Calculated properties

Calculations on an ordered monolayer of the carboxylic acid C9H18O2 (R-COOH → RCOO* + ½ H2, R = octyl) on clean Co(0001) (4.76 molecules per nm², 1 per cell) with rev-vdW-DF2 yield a number of gauche defects in the tails of 0 per cell, a mean count of surface attachment bonds of 2 per molecule and a mean d(O_mol–Co_surf) of 1.98 Å. With rev-vdW-DF2, we obtain for an ordered monolayer of the thiol C18H38S (R-SH → RS* + ½ H2, R = octadecyl) on clean Cu(111) (5.21 molecules per nm², 2 per cell) (remark: without the metal adatoms that real thiolates bind) a number of gauche defects in the tails of 0 per cell, a mean count of surface attachment bonds of 3 per molecule and a mean d(S_mol–Cu_surf) of 2.40 Å. With rev-vdW-DF2, we obtain for an ordered monolayer of the thiol C10H5F17S (R-SH → RS* + H*, R = 1H,1H,2H,2H-perfluorodecyl, H* on a surface anion) on bare wurtzite ZnO(10-10) (1.99 molecules per nm², 1 per cell) a number of gauche defects in the tails of 0 per cell, a mean count of surface attachment bonds of 2 per molecule and a mean d(S_mol–Zn_surf) of 2.41 Å. Calculations on an ordered monolayer of the thiol C11H24OS (R-SH → RS* + H*, R = 11-hydroxyundecyl, H* on a surface anion) on bare Cu2O(111) (3.23 molecules per nm², 1 per cell) with rev-vdW-DF2 (remark: a non-stoichiometric surface may be more stable; includes a rearrangement of the surface) yield a number of gauche defects in the tails of 0 per cell, a mean count of surface attachment bonds of 2 per molecule and a mean d(S_mol–Cu_surf) of 2.19 Å. With rev-vdW-DF2, we obtain for an ordered monolayer of the carboxylic acid C11H5F17O2 (R-COOH → RCOO* + ½ H2, R = 1H,1H,2H,2H-perfluorodecyl) on bare TiN(100) (3.74 molecules per nm², 2 per cell) a number of gauche defects in the tails of 0 per cell, a mean count of surface attachment bonds of 2 per molecule and a mean d(O_mol–Ti_surf) of 2.08 Å. With rev-vdW-DF2, we obtain for an ordered monolayer of the phosphonic acid C18H39O3P (R-PO(OH)2 → RPO3H* + ½ H2, R = octadecyl) on clean Ta(110) (3.72 molecules per nm², 2 per cell) a number of gauche defects in the tails of 0 per cell, a mean count of surface attachment bonds of 3.5 per molecule and a mean d(O_mol–Ta_surf) of 2.27 Å. Calculations on an ordered monolayer of the phosphonic acid C12H27O3P (R-PO(OH)2 → RPO3H* + H*, R = dodecyl, H* on a surface anion) on bare rutile TiO2(110) (5.23 molecules per nm², 2 per cell) with rev-vdW-DF2 (remark: sensitive to the slab's thickness; not every molecule is bonded to the surface; protons moved, so the layer isn't quite the equation's product) yield a number of gauche defects in the tails of 0 per cell, a mean count of surface attachment bonds of 1 per molecule and a mean d(O_mol–Ti_surf) of 2.07 Å. Calculations on an ordered monolayer of the thiol C8H18S (R-SH → RS* + H*, R = octyl, H* on a surface anion) on bare rutile SnO2(110) (3.11 molecules per nm², 2 per cell) with rev-vdW-DF2 (remark: sensitive to the slab's thickness) yield a number of gauche defects in the tails of 0 per cell, a mean count of surface attachment bonds of 1 per molecule and a mean d(S_mol–Sn_surf) of 2.51 Å. With rev-vdW-DF2, we obtain for an ordered monolayer of the thiol C18H38S (R-SH → RS* + ½ H2, R = octadecyl) on clean Au(111) (4.58 molecules per nm², 1 per cell) (remark: without the metal adatoms that real thiolates bind; without the herringbone reconstruction) a number of gauche defects in the tails of 0 per cell, a mean count of surface attachment bonds of 2 per molecule and a mean d(S_mol–Au_surf) of 2.49 Å. Calculations on an ordered monolayer of the carboxylic acid C5H10O2 (R-COOH → RCOO* + H*, R = butyl, H* on a surface anion) on clean monoclinic HfO2(001) (2.53 molecules per nm², 2 per cell) with rev-vdW-DF2 (remark: includes a rearrangement of the surface) yield a number of gauche defects in the tails of 0 per cell, a mean count of surface attachment bonds of 2 per molecule and a mean d(O_mol–Hf_surf) of 2.17 Å. With rev-vdW-DF2, we obtain for an ordered monolayer of the phosphonic acid C12H27O3P (R-PO(OH)2 → RPO3H* + ½ H2, R = dodecyl) on clean Rh(111) (4.6 molecules per nm², 2 per cell) a number of gauche defects in the tails of 0 per cell, a mean count of surface attachment bonds of 2 per molecule and a mean d(O_mol–Rh_surf) of 2.12 Å. Calculations on an ordered monolayer of the silanetriol C11H26O4Si (O-H* + R-Si(OH)3 → O-Si(OH)2R* + H2O, R = 11-hydroxyundecyl) on OH/NH-terminated β-Si3N4(0001) (6.0 and 6.0 nm⁻², respectively) (2 molecules per nm², 1 per cell) with rev-vdW-DF2 (remark: the silanes aren't cross-linked) yield a number of gauche defects in the tails of 0 per cell, a mean count of surface attachment bonds of 1 per molecule and a Si–O adsorption bond length (Si of the molecule, O of the surface) of 1.69 Å.